Computed values

[DFT-PBEsol] NbTaO₅ (space group #12), pressure: 1.5 GPa: volume = 13.7 Å³ per atom
[MACE-MPA-0 (machine-learned potential)] ScAlN2 (space group Fd-3m): formation energy = -1.56 eV per atom